Computed values

[ωB97M-V/SMD//B3LYP-D4 with 12 explicit outer waters] In(N2H5)(OH)(H2O)4³⁺ (aq), octahedral, singlet, ligand bound by 1 amine N, protonated at amine N; ligand, in any protonation state: hydrazine: total intrinsic atomic orbital charge on the outer waters = 0.71 e
[scalar-relativistic LDA] isolated neutral F–Hg atom pair, lowest-energy state found, with respect to the isolated atoms (remark: not checked against measurements): interaction energy (2 Å apart) = -2.409 eV
[r²SCAN] rhombohedral LiNbO3 (R3c), LiNbO3-type crystal, 1D strain normal to (11-20), transverse cell dimensions held constant: true tensile stress (at 1.2% tensile strain) = 2.38 GPa, true tensile stress (at 3% tensile strain) = 5.41 GPa, true tensile stress (at 6% tensile strain) = 9.43 GPa, true tensile stress (at 7.5% tensile strain) = 10.2 GPa, true tensile stress (at 8.1% tensile strain) = 10.2 GPa, true tensile stress (at 9% tensile strain) = 10.1 GPa
[r²SCAN] indium zinc oxide (amorphous, 1 In per 2 Zn), In atom (neighbours O at 2.09, 2.09, 2.10 and 2.19 Å; nearest metal Zn at 2.99 Å; 2.03 Å from the defect) with the most spin in its sphere at an O vacancy (charge +1; the missing O was bonded to 2 In and 2 Zn; nearest metals In at 2.0 Å, Zn at 2.1 Å, In at 2.2 Å, Zn at 2.9 Å and Zn at 3.5 Å) (remark: not checked against measurements; a learned potential made the glass; it may ionize in a larger cell; this method's Ga and In couplings were 30 to 70% too small in two measured radicals; the isotropic part lacks core polarization; this form is never the stable one in HSE06): isotropic ¹¹⁵In hyperfine coupling = 1160 MHz, principal ¹¹⁵In hyperfine value (smallest in size) = 1117 MHz, principal ¹¹⁵In hyperfine value (middle in size) = 1120 MHz, principal ¹¹⁵In hyperfine value (largest in size) = 1242 MHz
[HSE06 on r2SCAN geometries] amorphous oxide with a metal composition of In:Ga:Zn = 1:3:2, O atom (neighbours Ga at 1.89 Å (which has 5 O), Zn at 1.97 Å (4 O), In at 2.02 Å (4 O); 3.06 Å from the defect) at an O vacancy holding two H (charge 0; as two H on metals; the missing O was bonded to 2 In, 1 Ga and 1 Zn; nearest metals In at 1.6 Å, Ga at 1.8 Å, Zn at 2.7 Å, In at 3.3 Å and Ga at 3.8 Å) (remark: such values missed their lab check; a learned potential made the glass; the structure isn't a minimum in HSE06; includes a lasting rearrangement of the glass): quadrupole coupling C_Q of ¹⁷O = 4.89 MHz, field-gradient asymmetry η = 0.33
[rev-vdW-DF2] NO* + * → N* + O* on Si-terminated tetragonal WSi2(112), with * a surface site (remark: the surface itself rearranges): N-O distance in the transition state (breaking bond) = 1.80 Å, magnitude of the transition state's imaginary frequency (rigid slab) = 387 cm-1, net Bader charge on the adsorbate in the transition state = -2.57 e, zero-point correction to the forward barrier = -0.04 eV
[DD-PBE0 on HSE06 geometries] wurtzite AlN (P63mc), P on Al's site, charge -3, spin 1/2, about C1 symmetry, nucleus: Al with 4 N at 1.85 to 1.90 Å, 5.64 Å from the atom with the most spin (remark: this charge is never the stable one; rough, as it's sensitive to the k-mesh; the isotropic part lacks core polarization): isotropic ²⁷Al hyperfine coupling a = 9.57 MHz, axial ²⁷Al hyperfine coupling b (A∥ = a + 2b) = 0.27 MHz
[DD-PBE0 on r2SCAN geometries] interstitial Ru in amorphous Si2N2O, charge q = -1, EF − E_VBM = Eg/2, mean of the per-cell minimum-energy sites (remark: not checked against measurements; a learned potential made the glass; the guest binds to a flaw of the glass in some cells; the glass settled further in some cells): solution energy (against a free Ru atom) = -2.69 eV
[r2SCAN molecular dynamics] HfO2, knocked-on oxygen atom, monoclinic baddeleyite lattice (a < b < c, β = 99°), recoil atom with 4-fold Hf coordination, simulation box of 192 atoms at 0 K, initial velocity roughly 3° from [-100] and 43° from the vector to a bonded neighbor, along a line passing 1.2 Å from the O atom 2.2 Å in front: farthest excursion of the struck atom (after a recoil of 11.9 eV) = 1.68 Å, farthest excursion of the struck atom (after a recoil of 14.3 eV) = 1.99 Å, farthest excursion of the struck atom (after a recoil of 17.2 eV) = 2.44 Å, farthest excursion of the struck atom (after a recoil of 18.8 eV) = 2.92 Å
[LAK on r2SCAN geometries] amorphous InGaZnO4, O atom (bonded to 2 In and 2 Zn; 2.78 Å from the defect) at interstitial H (charge +1; as a hydroxyl; nearest metals Ga at 2.4 Å, Zn at 2.5 Å, Zn at 2.7 Å, Zn at 2.8 Å and Ga at 2.9 Å) (remark: such values missed their lab check; a learned potential made the glass; includes a lasting rearrangement of the glass): quadrupole coupling C_Q of ¹⁷O = 2.88 MHz
[r2SCAN+rVV10] antipolar Pbca phase of ZrO2 with Sc substituted on 6.25% of the cation sites and 1.56% of the O sites vacant for charge compensation, lattice-matched to the polar phase's (001) plane under +1% biaxial strain, own minimum-energy orientation, cation disorder from a single Zr30Sc2O63 SQS: mean Bader charge of Sc = 2.12 e, mean Bader charge of Zr = 2.69 e, mean Bader charge of O = -1.35 e
[scalar-relativistic LDA] an isolated pair of neutral Cd and Ba atoms, lowest electronic state found, spin-unrestricted (remark: unlike r2SCAN's): net number of unpaired spins (0.6 Å apart) = 2, net number of unpaired spins (3 Å apart) = 0.00, net number of unpaired spins (3.25 Å apart) = 0.00